| Compound | Symmetry | System | Method | Near-Fermi-level density of states (DOS, window half-width ≈ 0.2 eV) [states/eV per atom] |
|---|---|---|---|---|
| NbNBr | P3m1, No. 156 | 2D sheet, 1L | PBE+D3(BJ) | 1.319 |